Simulation summary

Calculations on N adsorbed on a freestanding phosphorene monolayer with r2SCAN+rVV10 (remark: the same atoms are lower as another defect; such values missed their lab check) yield a (+/0) donor level above the valence band of 0.14 eV, a donor ionization energy (+/0) of 0.89 eV, a charge-state transition energy E(+1/0) on the absolute vacuum scale of -5.06 eV, an acceptor ionization energy (0/−) of 0.70 eV, a (0/−) acceptor level below the conduction band of 0.33 eV and a charge-state transition energy E(0/-1) on the absolute vacuum scale of -4.50 eV. Calculations on octafluorocyclobutane adsorbed on α-cristobalite SiO2(101) with 4.9 Si-CH3 per nm² (coverage 0.61 per nm², intact) with r2SCAN+rVV10 yield a minimum non-bonding separation of adsorbate F from surface H of 2.54 Å. Calculations on the point defect Sc_{Zn} in indium gallium zinc oxide (No. 160) (ordered model, charge +1, no free-carrier scattering, 1e20 defects/cm³, averaged over directions) with PBEsol (partly with r2SCAN force constants) + T-matrix and Boltzmann transport (remark: the same calculation in r2SCAN missed its lab check on dopants that give free carriers; the defect's scattering is probably a little low; the real, disordered material conducts heat much less well) yield a κ_lat at 300 K with boundary scattering (L = 20 nm) of 5.18 W/(m K), a κ_lat at 300 K with boundary scattering (L = 100 nm) of 9.22 W/(m K) and a κ_lat at 300 K with boundary scattering (L = 1000 nm) of 15.8 W/(m K). With transition-state theory on HSE06-D3(BJ)//r2SCAN+rVV10, we obtain for the reaction OH* + aniline → NHPh* + H2O on a-HfO2 with an OH site density of 6.7 sites/nm² (1.19 nm² cell, gas at 10 Pa) (remark: not checked against measurements; one patch of a glass that a learned potential made) an Arrhenius desorption energy E_des of the gaseous product, T = 250 °C of 0.51 eV and a log10(k_des/s⁻¹) of the gaseous product at 250 °C of 11.4. Calculations on the gas-phase reaction CoF → Co + F with PBE0-D3(BJ) yield a bond dissociation enthalpy (BDE) at 298 K of 415.3 kJ/mol and a reaction entropy at 298 K and 1 bar of 106 J/(mol K). With HSE06, we obtain for the point defect Fe_{Si} in 3C-silicon carbide (No. 216) (in its lowest form at each charge) (remark: it may have changed its form; not checked against measurements) a strain-induced shift in formation energy for the lowest-energy defect orientation, uniaxial stress along [110], -1% strain, q = 0 of -31 meV. With rev-vdW-DF2, we obtain for CFO* → CF* + O* on Ir(211) a transition-state O–C bond length for the bond being broken of 2.07 Å, a transition-state imaginary-mode wavenumber with immobile slab atoms, sign dropped of 383 cm-1, a q_Bader(ads) at the TS of -0.84 e and an E_ZPE(TS) − E_ZPE(IS) of -0.05 eV. Calculations on the aqueous cleavage of the Si-N bond of Si(NHSiH3)2F-NHSiH3 (a cluster model of silicon nitride) by F⁻ with NH4⁺ (3 further explicit waters, etchant at 1 mol/L, its parts already together, associative path) with r2SCAN-D4/SMD//B3LYP-D4 (remark: this method missed its lab check) yield a free energy of the pre-reaction complex with respect to the isolated reactants at 25 °C of 18.8 kJ/mol, a Gibbs energy of activation Δ‡G for TS1 measured from the isolated reactants (formation of the Si-F bond, 25 °C) of 38.9 kJ/mol, a ΔG for forming the first intermediate, an adduct, from the separate reactants at 25 °C of 2.8 kJ/mol, a Gibbs energy ΔG of transition state 2 (transfer of hydrogen) relative to the infinitely separated reactants at 25 °C of 16.5 kJ/mol, a Gibbs free energy of the second intermediate (adduct) relative to the separated reactants at 25 °C of 18.2 kJ/mol and a free energy of the third transition state (Si-N bond breaking) with respect to the isolated reactants at 25 °C of 35.4 kJ/mol.